{"formula": "amorphous oxide of In and Ga in the atomic ratio 1:1", "case": "Ga atom (bonded to 4 O; 3.72 Å from the defect) at an O vacancy holding one H (charge +1; as H on metal; the missing O was bonded to 1 In and 2 Ga; nearest metals Ga at 1.9 Å, Ga at 1.9 Å, In at 2.4 Å, In at 3.4 Å and Ga at 3.5 Å)", "xc": "LAK on r2SCAN geometries", "remark": "such values missed their lab check; a learned potential made the glass", "⁷¹Ga C_Q [MHz]": 6.7}
{"formula": "amorphous In-Ga-Zn oxide (In:Ga:Zn = 2:1:2)", "case": "Ga atom (bonded to 5 O; 3.15 Å from the defect) at interstitial H (charge -1; as a hydroxyl; nearest metals Zn at 2.4 Å, In at 2.5 Å, Zn at 2.6 Å, Zn at 3.0 Å and In at 3.0 Å)", "xc": "r²SCAN", "remark": "such values missed their lab check; a learned potential made the glass; it may ionize in a larger cell; metals trap two of the electrons, and in HSE06 such forms are almost never as stable as charge +1; includes a lasting rearrangement of the glass", "⁷¹Ga C_Q [MHz]": -10.0, "EFG asymmetry parameter η": 0.25}